Task: estimate the r²SCAN result for F2KLi [P4/nmm].
Answer: n(K 3p) per atom summed over filled states 6.0, barycentre of the filled part of the K 3p band referenced to the valence band edge E_v -9.83 eV, n(F 2p) per atom summed over filled states 5.8 and barycentre of the filled part of the F 2p band referenced to the valence band edge E_v -0.91 eV